With r2SCAN+U, we obtain for Na2FeSnF6 (#1) a volume of 14.0 A^3/atom.